{"formula": "Cu2SiSe3", "sg": "Cmc21", "case": "(100) surface, 17.2 Å film", "xc": "vdW-DF3-opt1", "remark": "doubtful: it includes the strain energy of another functional's geometry", "surface energy [J/m²]": 0.33}
{"formula": "Cd2SeTe", "sg": "Cm", "case": "(010) surface, 8.9 Å film", "xc": "PET-MAD-S 1.6+D3(BJ) (machine-learned potential)", "surface energy [J/m²]": 0.37}
{"formula": "Rb2NbO3F(100) surface", "sg": "I4mm, #107", "case": "t_film = 4.0 Å", "xc": "r²SCAN+D3(BJ)", "calculated band gap [eV]": 4.13}
{"formula": "LaLuS3", "sg": "Pnma, #62", "xc": "HSE12s", "calculated band gap [eV]": 3.39}
{"formula": "TiF", "sg": "R-3m", "case": "sheet, 1 layer", "xc": "LDA", "work function [eV]": 4.81}
{"formula": "Ag2BiSbSe4(110) surface", "sg": "Imma, #74", "case": "t_film = 5.7 Å", "xc": "r²SCAN", "surface energy [J/m²]": 0.18}
{"formula": "TbRh2Ge2", "sg": "I4/mmm", "case": "(100) surface, 8.2 Å film", "xc": "HSE06", "net moment [μB per atom]": 1.27}
{"formula": "PtPd5P", "sg": "P4/mmm, #123", "xc": "r²SCAN", "lattice constant a [Å]": 3.901, "lattice constant c [Å]": 6.931, "density [g/cm³]": 11.94, "mean distance to the nearest neighbour [Å]": 2.502, "mean distance from P to its 8 nearest neighbours [Å]": 2.400}
{"formula": "Co23B6", "sg": "Fm-3m", "case": "Ge substituting for Co (next to 3 B), 1 in 23", "xc": "r²SCAN", "substitution energy [eV]": 1.14}
{"formula": "Fe4CoNi2", "sg": "Fmm2, #42", "xc": "PBEsol", "density of states within about 0.4 eV of the Fermi level [states/eV per atom]": 1.095, "spin polarisation near the Fermi level [%]": -28.23, "largest spin moment on one atom [μB]": 2.587}
{"formula": "Sc3ZnN(10-10) surface", "sg": "R-3c, #167", "case": "t_film = 7.1 Å", "xc": "optB88-vdW", "remark": "doubtful: it includes the strain energy of another functional's geometry", "surface energy [J/m²]": 2.06}
{"formula": "BaHOBr", "sg": "Pnma, #62", "xc": "LDA", "calculated smallest direct gap [eV]": 4.038}
{"formula": "FePd2Se2", "sg": "Ibam, #72", "xc": "HSE06", "net moment [μB per atom]": 0.46}
{"formula": "SrMg2AuGa", "sg": "I4mm, #107", "case": "neutral Au on the Ga site (Au_Ga), supercell size: 25 atoms, reference: pure elements", "xc": "optB88-vdW", "remark": "doubtful: it includes the strain energy of another functional's geometry", "defect formation energy [eV]": -0.89}
{"formula": "Ca3SnSe4", "case": "thin (110)-oriented layer, t_film ≈ 12 Å, surface ∥ parent {100}_cubic, outermost Ca → Mg", "xc": "PBEsol", "mean distance to the nearest neighbour [Å]": 2.719, "height between the outermost atoms [Å]": 8.839, "distance from a replaced site to the nearest atom of the rest of the film [Å]": 2.611}
{"formula": "MgCd2ZnTeS3", "sg": "Cm, #8", "xc": "PBEsol", "mean electron mass [electron masses]": 0.15}